{"formula": "α-GaN", "case": "substitutional cadmium impurity at the gallium site next to a substitutional scandium impurity at the gallium site, charge -1, atom: Cd with 4 N at 2.18 Å, part of the defect", "xc": "HSE06 ΔSCF on r²SCAN geometries", "remark": "such values missed their lab check, which had only other elements", "core-level Cd 3d binding-energy shift (relative to Cd on Ga's site at charge -1) [eV]": 0.06}